DFT results

compound & method & nearest-neighbor distance from adsorbate Ru to surface Ru [Å] & shortest interfacial C–Ru bond, adsorbate C to surface Ru [Å] & shortest interfacial H–Ru bond, adsorbate H to surface Ru [Å] & longest Ru-C bond length in the adsorbate [Å] & longest C-H bond length in the adsorbate [Å] & d$_{max}$(C-C) within the adsorbate [Å] \\
\hline
Ru(C2H5)Cp(CO) adsorbed on Ru(10-15) & rev-vdW-DF2 & 2.55 & 2.02 & 1.90 & 2.43 & 1.17 & 1.53 \\